Within DFT-r2SCAN, SiO2 [P3121] (α-quartz structure, in biaxial tension in (10-10), equal strains in the plane, free along its normal) is found to have an effective elastic constant of the slowest sound wave at a biaxial strain of 22% of 32.0 GPa.

GaAs [F-43m] (in tension along [111], other stresses relaxed) was studied in DFT-r2SCAN, where its smallest Christoffel matrix eigenvalue ρv² over all directions at 15% tensile strain equals 3.6 GPa.

Within DFT-r2SCAN, ZnO [P63mc] (wurtzite structure, in shear on (10-10) along [-12-10], other stresses relaxed) is found to have a stiffness of the softest long-wavelength acoustic mode at a shear strain of 21% of 11.4 GPa.

Within DFT-r2SCAN, Ru [P63/mmc] (in compression along [2-1-10], other stresses relaxed) (remark: past the first instability in r2SCAN) is found to have a smallest eigenvalue ρv² of the acoustic tensor under 14% compressive strain of 19.8 GPa and a smallest eigenvalue ρv² of the acoustic tensor under 15.3% compressive strain of -3.1 GPa.